Calculated properties

MACE-MPA-0 (machine-learned potential) predicts that Ru3Ir2Ni2 [R-3m] has a G_Hill of 151.0 GPa, a modulus of elasticity (Hill average) of 384.2 GPa, an elastic tensor component C11 of 563.9 GPa, an elastic tensor component C12 of 212.2 GPa, an elastic tensor component C13 of 143.5 GPa and an elastic tensor component C33 of 440.7 GPa. r²SCAN gives Sr6N2BiSb [Fm-3m] a harmonic mean of the directional hole effective masses of 0.238 m_e. PET-OMat-S (machine-learned potential) predicts that Sr2NiO2ClI [I4mm] (remark: doubtful: it relaxed to a cell whose proportions differ from the given one's by over 8%) has an average volume per atom of 21.4 Å^3/atom. r²SCAN predicts that LaYAl2O6 [Imm2] (at 12 GPa) (remark: doubtful) has a harmonic mean of the directional hole effective masses of 1.048 m_e. HSEsol gives MnAlSi [Pnma] a calculated minimum direct energy gap of 2.254 eV. LDA gives TeAsBr [P21/m] a harmonic mean of the directional hole effective masses of 0.856 m_e. optB86b-vdW gives SrMgYTaO6 [F-43m] (on the lattice of BaMgYTaO6) a harmonic mean of the directional hole effective masses of 1.175 m_e. PBEsol gives MoP2 [Cmc21] an average volume per atom of 14.3 Å^3/atom.